First-principles data

Compound; Space group; System; Method; Cell length a [Å]; Lattice constant c [Å]; Crystallographic density D_x [g/cm3]; Mean nearest-neighbour (NN) spacing [Å]; Shortest Pt–neighbor distance in the first coordination shell [Å]; Longest Pt–neighbour distance in the first coordination sphere [Å]
PtCuAl; I4mm; at 6 GPa; PBEsol; 3.054; 8.361; 12.16; 2.532; 2.559; 3.054